According to RPBE, MgF2 (P42/mnm) (rutile-type structure, shear on (001) along [010], other stresses relaxed) (remark: the same calculation in r2SCAN missed its lab check) has an ideal shear strength (first maximum of the true stress) of 11.9 GPa.